When Mg3Sc4Cu (P4/mmm) is calculated with GGA-PBEsol (remark: without LO-TO splitting), the highest optical phonon frequency at Γ is 263 cm-1.
When Sc4Rh5In (P4/mmm) is calculated with PET-OMAD-S+D3(BJ) (machine-learned potential) (remark: without LO-TO splitting), the highest optical phonon frequency at Γ is 328 cm-1.
We ran GGA-PBEsol on MnNiN2 (I-42d) (remark: without LO-TO splitting) and found that its highest optical phonon frequency at Γ is 703 cm-1.
We ran PET-MAD-S 1.6 (machine-learned potential) on BaPdZnSb2 (P4/nmm) (remark: without LO-TO splitting) and found that its highest optical phonon frequency at Γ is 171 cm-1.
We ran GGA-PBEsol on Sr2CuGa (R3m) (remark: without LO-TO splitting) and found that its highest optical phonon frequency at Γ is 183 cm-1.
We ran GGA-PBEsol on Ca2Ag (P-62m) (remark: without LO-TO splitting) and found that its highest optical phonon frequency at Γ is 205 cm-1.
When MoPt2Ge3 (Pmc21) is calculated with PET-MAD-S 1.6 (machine-learned potential) (remark: without LO-TO splitting), the highest optical phonon frequency at Γ is 261 cm-1.
We ran GGA-PBEsol on SrMgAg5 (I-4m2) (remark: without LO-TO splitting) and found that its highest optical phonon frequency at Γ is 270 cm-1.
We ran PET-OMat-S (machine-learned potential) on ScZrSe (P4/nmm) (remark: without LO-TO splitting) and found that its highest optical phonon frequency at Γ is 220 cm-1.
We ran PET-OMat-S (machine-learned potential) on Pd4Au2Cu5 (C2/m) (remark: without LO-TO splitting) and found that its highest optical phonon frequency at Γ is 200 cm-1.
We ran MACE-MPA-0 (machine-learned potential) on half-Heusler TiIrAs (F-43m) (remark: without LO-TO splitting) and found that its highest optical phonon frequency at Γ is 227 cm-1.
When LaRuFeP2 (I-4m2) is calculated with MACE-MPA-0 (machine-learned potential) (remark: without LO-TO splitting), the highest optical phonon frequency at Γ is 364 cm-1.